{"compound": "silicon carbide", "space_group": "F-43m, no. 216", "system": "H interstitial at a (110) APB, with an in-plane translation away from the ideal structure, q = +1", "method": "HSE06 on r2SCAN geometries", "remark": "not checked against measurements", "segregation energy (on the lowest site in the fault, negative if bound) [eV]": -0.760}
{"compound": "Ru", "space_group": "Fm-3m", "system": "Sb on Ru's site at the coherent twin boundary on (111)", "method": "PBEsol on r2SCAN geometries", "remark": "not checked against measurements; the reference site may not be converged", "segregation energy (on the site nearest the fault plane, negative if bound) [eV]": 0.382, "segregation energy (on the lowest site near the fault, negative if bound) [eV]": -0.020}
{"compound": "gallium nitride", "space_group": "P6_3mc, no. 186", "system": "Ge_Ga at the (10-10) IDB* inversion domain boundary, defect charge of +1", "method": "r2SCAN", "remark": "not checked against measurements", "segregation energy (on the site nearest the fault plane, negative if bound) [eV]": 0.035, "segregation energy (on the lowest site near the fault, negative if bound) [eV]": -0.104}
{"compound": "copper", "space_group": "Fm-3m, no. 225", "system": "manganese at a substitutional copper site at the extrinsic stacking fault on the (111) plane", "method": "r2SCAN", "remark": "not checked against measurements", "segregation energy (on the site nearest the fault plane, negative if bound) [eV]": -0.019}